Simulation summary

* CaNi2In2 (C2/m, no. 12): r2SCAN meta-GGA unscreened Drude plasma energy 4.30 eV, unscreened plasma energy (minimum over polarisation directions) 3.22 eV, lowest bulk plasmon energy 11.76 eV, quasi-static Q_LSPR (−ε_1/ε_2) at 633 nm 0.65, solar absorptance at zero transmittance 36 %, luminous transmittance of a 10 nm thick film 36 %
* Sc6Bi5Te (C2/m, no. 12): r2SCAN+rVV10 unscreened Drude plasma energy 3.00 eV, lowest bulk plasmon energy 15.59 eV, solar absorptance at zero transmittance 56 %, luminous transmittance of a 10 nm thick film 27 %, spectral width of the indefinite-permittivity range 0.00 eV, mean imaginary part of the interband dielectric function from 800 to 2500 nm 11
* Sc2SnGe (P21/m, no. 11): r2SCAN meta-GGA unscreened Drude plasma energy 3.60 eV, unscreened plasma energy (minimum over polarisation directions) 2.04 eV, lowest bulk plasmon energy 15.09 eV, solar absorptance at zero transmittance 51 %, luminous transmittance of a 10 nm thick film 29 %, spectral width of the indefinite-permittivity range 0.00 eV
* Ti2Ni9As (P4/mmm, no. 123): r2SCAN meta-GGA unscreened Drude plasma energy 1.92 eV, unscreened plasma energy (minimum over polarisation directions) 1.17 eV, lowest bulk plasmon energy 15.74 eV, quasi-static Q_LSPR (−ε_1/ε_2) at 633 nm 0.07, solar absorptance at zero transmittance 37 %, luminous transmittance of a 10 nm thick film 13 %
* MgZr2Au2 (P4/mbm, no. 127): r2SCAN meta-GGA unscreened Drude plasma energy 3.29 eV, unscreened plasma energy (minimum over polarisation directions) 2.54 eV, lowest bulk plasmon energy 13.38 eV, quasi-static Q_LSPR (−ε_1/ε_2) at 633 nm 0.17, solar absorptance at zero transmittance 41 %, luminous transmittance of a 10 nm thick film 26 %
* Na4MgIn3 (P-4m2, no. 115): r2SCAN meta-GGA unscreened Drude plasma energy 3.92 eV, unscreened plasma energy (minimum over polarisation directions) 3.79 eV, lowest bulk plasmon energy 10.11 eV, quasi-static Q_LSPR (−ε_1/ε_2) at 633 nm 0.36, solar absorptance at zero transmittance 38 %, luminous transmittance of a 10 nm thick film 16 %
* InGa7Sn2 (Cmmm, no. 65): r2SCAN meta-GGA unscreened Drude plasma energy 6.94 eV, unscreened plasma energy (minimum over polarisation directions) 6.67 eV, lowest bulk plasmon energy 13.14 eV, quasi-static Q_LSPR (−ε_1/ε_2) at 633 nm 1.4, solar absorptance at zero transmittance 17 %, luminous transmittance of a 10 nm thick film 12 %
* Nb2BeGe (P21/m, no. 11): r2SCAN meta-GGA unscreened Drude plasma energy 3.56 eV, unscreened plasma energy (minimum over polarisation directions) 3.12 eV, lowest bulk plasmon energy 19.85 eV, solar absorptance at zero transmittance 45 %, luminous transmittance of a 10 nm thick film 24 %, spectral width of the indefinite-permittivity range 0.00 eV
* CuNiTe (F-43m, no. 216): r2SCAN meta-GGA unscreened Drude plasma energy 5.64 eV, lowest bulk plasmon energy 17.12 eV, solar absorptance at zero transmittance 47 %, luminous transmittance of a 10 nm thick film 41 %, mean imaginary part of the interband dielectric function from 800 to 2500 nm 7.4
* ScHfGa6 (P4/mmm, no. 123): r2SCAN meta-GGA unscreened Drude plasma energy 6.28 eV, unscreened plasma energy (minimum over polarisation directions) 6.21 eV, lowest bulk plasmon energy 14.80 eV, quasi-static Q_LSPR (−ε_1/ε_2) at 633 nm 0.08, solar absorptance at zero transmittance 30 %, luminous transmittance of a 10 nm thick film 15 %
* Mo4SiB (P4/mcc, no. 124): r2SCAN meta-GGA unscreened Drude plasma energy 4.88 eV, unscreened plasma energy (minimum over polarisation directions) 3.95 eV, lowest bulk plasmon energy 23.74 eV, quasi-static Q_LSPR (−ε_1/ε_2) at 633 nm 0.00, solar absorptance at zero transmittance 37 %, luminous transmittance of a 10 nm thick film 17 %
* Ca2LaAg3 (Cmmm): r2SCAN meta-GGA unscreened Drude plasma energy 4.43 eV, unscreened plasma energy (minimum over polarisation directions) 3.74 eV, lowest bulk plasmon energy 10.31 eV, quasi-static Q_LSPR (−ε_1/ε_2) at 633 nm 0.60, solar absorptance at zero transmittance 35 %, luminous transmittance of a 10 nm thick film 45 %
* Y3Pd3Zn8 (Immm): r2SCAN meta-GGA unscreened Drude plasma energy 4.08 eV, unscreened plasma energy (minimum over polarisation directions) 3.22 eV, lowest bulk plasmon energy 13.08 eV, quasi-static Q_LSPR (−ε_1/ε_2) at 633 nm 0.68, solar absorptance at zero transmittance 32 %, luminous transmittance of a 10 nm thick film 28 %
* AgCuScSe3 (Cmcm, no. 63): r2SCAN+rVV10 unscreened Drude plasma energy 2.65 eV, unscreened plasma energy (minimum over polarisation directions) 1.33 eV, lowest bulk plasmon energy 17.42 eV, solar absorptance at zero transmittance 65 %, luminous transmittance of a 10 nm thick film 56 %, spectral width of the indefinite-permittivity range 0.00 eV
* Cu5Zn4Al (P4/mmm): r2SCAN meta-GGA unscreened Drude plasma energy 8.37 eV, unscreened plasma energy (minimum over polarisation directions) 8.04 eV, lowest bulk plasmon energy 14.04 eV, quasi-static Q_LSPR (−ε_1/ε_2) at 633 nm 1.4, solar absorptance at zero transmittance 23 %, luminous transmittance of a 10 nm thick film 37 %
* TaFeRhZn (F-43m): r2SCAN meta-GGA unscreened Drude plasma energy 2.27 eV, lowest bulk plasmon energy 16.25 eV, solar absorptance at zero transmittance 46 %, luminous transmittance of a 10 nm thick film 22 %, mean imaginary part of the interband dielectric function from 800 to 2500 nm 35